Formula & System & Method & Remark & Result \\
\hline
wz-AlN:Ca,Ti with 8.33% Ca and 8.33% Ti as percentages of all cation sites & (0001) film, +3% biaxial strain, Al$_{40}$Ca$_4$Ti$_4$N$_{48}$ SQS cell, homogeneous polarization switching via the h-BN-like structure & r2SCAN+rVV10 & - & mean anion travel with respect to the cation sublattice 1.012 Å; Z* of an anion averaged over its travel -3.12 e \\
oxygen vacancy (V_O) in the vicinity of the β-Ga$_2$O$_3$(-201)/amorphous SiO$_2$ interface & 5.1 Å into the amorphous SiO2 from interface 1, total charge 0, reaction: Si-Si + HF → Si-F + H-Si & RPBE & one path at one site in one model; an end point may not be fully relaxed; not checked against measurements & relative energy of the initial state (zero: separated neutral site and HF gas molecule) 0.68 eV; relative energy of the transition state (zero: separated neutral site and HF gas molecule) 1.75 eV; final-state energy on the reaction path, measured from the unreacted neutral site and isolated HF -0.82 eV \\
single Re adatom at a B-type step on Re(0001) & - & r2SCAN+rVV10 & this method missed its lab check on metal adatoms & atomic adsorption energy at the ascending step edge, relative to the free atom (negative if bound) -7.068 eV \\
isolated Fe atom on 2×1-reconstructed Si(100) with each dimer atom capped by one Cl & - & r2SCAN+rVV10 & may depend on the cell and k-mesh & distance to the closest Si atom at the transition state for the easiest surface hop 2.38 Å; vertical distance above the clean surface's outermost atom at the saddle of the minimum-barrier hop -1.00 Å; q$_{Bader}$ at the saddle point of the easiest hop 0.60 e; adatom spin moment magnitude (Hirshfeld) at the lowest-barrier hopping saddle point 2.75 Bohr magnetons \\